Computed values

CdHgZnS3 (P3m1, no. 156), biaxial ε∥ = -2%, (0001) plane / Stillinger-Weber (force field) / lowest optical phonon at the zone centre (negative if imaginary): 54.41 cm⁻¹